Simulation summary

Q: What does GGA-PBEsol give for the In_Al defect in CoPtNi2Al4 (space group I4/mmm) (1 in 16)?
A: The mean density of states in a window of roughly ±0.4 eV centred on E_F is 0.504 states/eV per atom, the spin polarisation of the electronic states near the Fermi level is -12.25 %, the net spin magnetization integrated over the cell is 3.293 μ_B and the largest atomic spin magnetic moment is 0.725 μ_B.

Q: What does DFT-LDA give for the Ga_B defect in LaMn2BSi2 (space group P4/mmm) (1 in 4)?
A: The mean density of states in a window of roughly ±0.4 eV centred on E_F is 0.783 states/eV per atom and the spin polarisation of the electronic states near the Fermi level is -8.90 %.

Q: What does r²SCAN give for NbSi3C4 (space group Pm)?
A: The mean density of states in a window of roughly ±0.4 eV centred on E_F is 0.187 states/eV per atom.

Q: What does AM05 give for Ba2AuN2 (space group P-1)?
A: The mean density of states in a window of roughly ±0.4 eV centred on E_F is 0.531 states/eV per atom.

Task: estimate the GGA-PBEsol result for the Cl_Se defect (site 2 of 2) in La4IrSe2S (space group P2/m) (1 in 8).
Answer: mean density of states in a window of roughly ±0.4 eV centred on E_F 0.711 states/eV per atom

Task: estimate the GGA-PBEsol result for Fe substituting for Ni (site 1 of 5) in TaNi14Ga (space group P4/mmm) (1 in 28).
Answer: mean density of states in a window of roughly ±0.4 eV centred on E_F 1.198 states/eV per atom, spin polarisation of the electronic states near the Fermi level -34.94 %, net spin magnetization integrated over the cell 11.34 μ_B and largest atomic spin magnetic moment 2.927 μ_B

Q: What does GAM give for Ta4VC4 (space group I4/m)?
A: The mean density of states in a window of roughly ±0.4 eV centred on E_F is 0.408 states/eV per atom.

Task: estimate the HSE result for the N_O defect (next to 2 Ir) in Ca2Ir2O7 (space group I4_1/amd) (1 in 28).
Answer: mean density of states in a window of roughly ±0.4 eV centred on E_F 0.269 states/eV per atom